Simulation summary

Formula & Case & Method & Remark & Result \\
\hline
the reaction MoI* + H* → Mo* + HI* on Mo/Si-terminated tetragonal MoSi2(110) & - & harmonic transition-state theory on rev-vdW-DF2 & this method missed its lab check on barriers; no saddle, and the path may rise further & log10 of the forward rate constant in s⁻¹ (200 °C, per site at unit coverages) -6.1; log10 of the forward rate constant in s⁻¹ (300 °C, per site at unit coverages) -2.8; log10 of the forward rate constant in s⁻¹ (400 °C, per site at unit coverages) -0.5; log10 of the backward rate constant in s⁻¹ (300 °C, per site at unit coverages) 12.6 \\
reaction Ti(cyclo[CCHCHCHCH])(CH3)2(Cp)* → Ti(CH3)2(Cp)* + cyclo[CCHCHCHCH]* on Si-terminated C49-TiSi2(021) (axes a < c < b) & - & harmonic transition-state theory on optB88-vdW//rev-vdW-DF2 & the same calculation in rev-vdW-DF2 missed its lab check on barriers; DFT didn't follow the whole path & log10 of the forward rate constant in s⁻¹ (200 °C) 2.1; log10 of the forward rate constant in s⁻¹ (300 °C) 4.1; log10 of the forward rate constant in s⁻¹ (400 °C) 5.4; log10 of the backward rate constant in s⁻¹ (300 °C, per site at unit coverages) 4.2 \\
cyclo[C(CHCH$_3$)CH(O)CHCHCH]* + O* → cyclo[C(CHCH$_2$)CH(O)CHCHCH]* + OH* on Rh(100) & - & harmonic transition-state theory on optB88-vdW//rev-vdW-DF2 & the same calculation in rev-vdW-DF2 missed its lab check on barriers & log10 of the forward rate constant in s⁻¹ (200 °C, per site at unit coverages) 2.3; log10 of the forward rate constant in s⁻¹ (300 °C, per site at unit coverages) 4.0; log10 of the forward rate constant in s⁻¹ (400 °C, per site at unit coverages) 5.3; log10 of the backward rate constant in s⁻¹ (300 °C, per site at unit coverages) 1.6 \\
dissociation of adsorbed Ir(acac) into Ir* and acac* on Ir(100) & acac: acetylacetonate & harmonic transition-state theory on rev-vdW-DF2 & this method missed its lab check on barriers; no saddle was found on the path & log10 of the forward rate constant in s⁻¹ (200 °C) 5.3; log10 of the forward rate constant in s⁻¹ (300 °C) 6.9; log10 of the forward rate constant in s⁻¹ (400 °C) 8.1; log10 of the backward rate constant in s⁻¹ (300 °C, per site at unit coverages) 7.7 \\
decomposition of surface-bound CH$_3$CH(CH$_3$)OH to surface-bound CH$_3$C(CH$_3$)OH and H on Mo(110) with 5.3 coadsorbed Br atoms per nm² & cell cross-section 1.12 nm^2 & harmonic transition-state theory on RPBE//rev-vdW-DF2 & the layer rearranges into a higher form than its reference, and a lower one may exist; may be too fast, as any rise to the separated fragments isn't counted; the reactant is unbound in this method, so this means little & log10 of the forward rate constant in s⁻¹ (200 °C) -3.6; log10 of the forward rate constant in s⁻¹ (300 °C) -0.7; log10 of the forward rate constant in s⁻¹ (400 °C) 1.3 \\
CH$_3$CH$_2$OH* → CH$_3$CHOH* + H* on Ru(0001) precovered with 4.9 C$_2$H$_5$/nm² & cell cross-section 1.02 nm^2 & harmonic transition-state theory on rev-vdW-DF2 & this method missed its lab check on clean surfaces' barriers; the layer has a lower arrangement that the search missed; the barrier may be too high, as the path starts above the reactants' lowest state; the search may have missed a lower arrangement of the layer & log10 of the forward rate constant in s⁻¹ (200 °C) 1.9; log10 of the forward rate constant in s⁻¹ (300 °C) 3.7; log10 of the forward rate constant in s⁻¹ (400 °C) 5.1; log10 of the backward rate constant in s⁻¹ (300 °C, per site at unit coverages) 6.2; log10 of the reaction probability per collision from the gas (300 °C, if the layer doesn't block it) -8.3 \\
reaction SiHCl$_3$* → SiCl$_3$* + H* on Ni/Si-terminated NiSi(111) precovered with 1.9 (EtCp) per nm² & cell cross-section 1.54 nm^2 & harmonic transition-state theory on RPBE//rev-vdW-DF2 & the saddle is mainly another motion than the bond's breaking; may be too fast, as any rise to the separated fragments isn't counted; the reactant is unbound in this method, so this means little & log10 of the forward rate constant in s⁻¹ (200 °C) 8.4; log10 of the forward rate constant in s⁻¹ (300 °C) 9.1; log10 of the forward rate constant in s⁻¹ (400 °C) 9.5 \\
reaction Sc(Me-amd)Cp2* → Sc(CH3NC(CH3)NCH2)Cp2* + H* on Al/Sc-terminated Al3Sc(111) precovered with 2.0 (Cp) per nm² & 2.03 nm² cell, Me-amd: N,N'-dimethylacetamidinate & harmonic transition-state theory on rev-vdW-DF2 & this method missed its lab check on clean surfaces' barriers; may be too fast, as any rise to the separated fragments isn't counted & log10 of the forward rate constant in s⁻¹ (200 °C) 1.3; log10 of the forward rate constant in s⁻¹ (300 °C) 3.2; log10 of the forward rate constant in s⁻¹ (400 °C) 4.5 \\
the reaction CO2* → CO* + O* on Al-terminated D023-ZrAl3(110) & - & harmonic transition-state theory on RPBE//rev-vdW-DF2 & - & log10 of the forward rate constant in s⁻¹ (200 °C) 9.5; log10 of the forward rate constant in s⁻¹ (300 °C) 10.1; log10 of the forward rate constant in s⁻¹ (400 °C) 10.5; log10 of the backward rate constant in s⁻¹ (300 °C, per site at unit coverages) -0.8; log10 of the reaction probability per collision from the gas (300 °C) -4.3 \\
the reaction Ni(CH2CHCH2)(Cp)* → Ni(cyclo[CCHCHCHCH])(CH2CHCH2)* + H* on Al/Ni-terminated NiAl(110) precovered with 10.7 H per nm² & 0.94 nm² cell & harmonic transition-state theory on RPBE//rev-vdW-DF2 & may be too fast, as any rise to the separated fragments isn't counted; the reactant is unbound in this method, so this means little & log10 of the forward rate constant in s⁻¹ (200 °C) -2.5; log10 of the forward rate constant in s⁻¹ (300 °C) 0.0; log10 of the forward rate constant in s⁻¹ (400 °C) 1.8 \\
AlI$_3$* → AlI$_2$* + I* step on the (101) face of Al/Cu-terminated θ-CuAl$_2$ & - & harmonic transition-state theory on r2SCAN+rVV10//rev-vdW-DF2 & the same calculation in rev-vdW-DF2 missed its lab check on barriers & log10 of the forward rate constant in s⁻¹ (200 °C) 12.5; log10 of the forward rate constant in s⁻¹ (300 °C) 12.4; log10 of the forward rate constant in s⁻¹ (400 °C) 12.4; log10 of the backward rate constant in s⁻¹ (300 °C, per site at unit coverages) 11.2; log10 of the reaction probability per collision from the gas (300 °C) 0.0 \\
SiH$_2$I$_2$* → SiH$_2$I* + I* on Si-terminated TaSi$_2$(10$\bar{1}$2) with 6.5 I nm⁻² preadsorbed & cell cross-section 1.53 nm^2 & harmonic transition-state theory on r2SCAN+rVV10//rev-vdW-DF2 & the same calculation in rev-vdW-DF2 missed its lab check on clean surfaces' barriers; the surface itself rearranges; an adsorbed state may be short-lived; it may split as it lands; the barrier may be far too high, as the path may not begin at the reactant's lowest pose; the layer rearranges into a higher form than its reference, and a lower one may exist; the search may have missed a lower arrangement of the layer & log10 of the forward rate constant in s⁻¹ (200 °C) -15.4; log10 of the forward rate constant in s⁻¹ (300 °C) -10.6; log10 of the forward rate constant in s⁻¹ (400 °C) -7.3 \\
surface decomposition of CH$_3$Br* to CH$_3$* + Br* on the Si termination of Mo$_5$Si$_3$(110) & - & harmonic transition-state theory on rev-vdW-DF2 & this method missed its lab check on barriers & log10 of the forward rate constant in s⁻¹ (200 °C) 10.5; log10 of the forward rate constant in s⁻¹ (300 °C) 11.1; log10 of the forward rate constant in s⁻¹ (400 °C) 11.6; log10 of the backward rate constant in s⁻¹ (300 °C, per site at unit coverages) -4.3; log10 of the reaction probability per collision from the gas (300 °C) -0.1 \\
the reaction MoOCl4* → MoCl4* + O* on Si-terminated Mo3Si(110) precovered with 7.4 Cl per nm² & 1.35 nm² cell & harmonic transition-state theory on r2SCAN+rVV10//rev-vdW-DF2 & the same calculation in rev-vdW-DF2 missed its lab check on clean surfaces' barriers; the layer rearranges into a higher form than its reference, and a lower one may exist; may be too fast, as any rise to the separated fragments isn't counted & log10 of the forward rate constant in s⁻¹ (200 °C) -2.7; log10 of the forward rate constant in s⁻¹ (300 °C) -0.3; log10 of the forward rate constant in s⁻¹ (400 °C) 1.4 \\
surface decomposition of AlF$_3$* to AlF$_2$* + F* on the Al termination of Ni$_2$Al$_3$(10$\bar{1}$1) & - & harmonic transition-state theory on r2SCAN+rVV10//rev-vdW-DF2 & the same calculation in rev-vdW-DF2 missed its lab check on barriers & log10 of the forward rate constant in s⁻¹ (200 °C) 4.3; log10 of the forward rate constant in s⁻¹ (300 °C) 5.9; log10 of the forward rate constant in s⁻¹ (400 °C) 7.0; log10 of the backward rate constant in s⁻¹ (300 °C, per site at unit coverages) 9.3; log10 of the reaction probability per collision from the gas (300 °C) 0.0 \\
reaction HfCp2Cl2* + H* → HfCpCl2* + CpH* on Si-terminated HfSi(210) (axes b < c < a) & - & harmonic transition-state theory on RPBE//rev-vdW-DF2 & the path may rise further; a lower path, on which other bonds change too, may exist; only an estimate, as no saddle converged & log10 of the forward rate constant in s⁻¹ (200 °C, per site at unit coverages) -1.6; log10 of the forward rate constant in s⁻¹ (300 °C, per site at unit coverages) 0.9; log10 of the forward rate constant in s⁻¹ (400 °C, per site at unit coverages) 2.7; log10 of the backward rate constant in s⁻¹ (300 °C, per site at unit coverages) 1.9 \\